With DFT-HSE06, we obtain for Al_In with added F near the a-HfO2/a-In2O3 interface (3.0 Å into the a-In2O3 from interface 1) (remark: one site in one model; includes a wider rearrangement of the stack; not checked against measurements) an E_b(F) at E_F = E_C of a-In2O3 (vs. free F atom, E_b > 0 means bound) of 4.14 eV.
Calculations on the oxygen vacancy with an added fluorine atom near the interface of monoclinic HfO2(001) deposited on amorphous SiO2 (2.0 Å into the a-SiO2 from interface 1) with HISS (remark: one site in one model; a nearby site is lower; a lower state of another sort isn't counted; not checked against measurements) yield a binding energy (positive if bound) relative to a free F atom (Fermi level at the CBM of monoclinic HfO2) of 7.28 eV.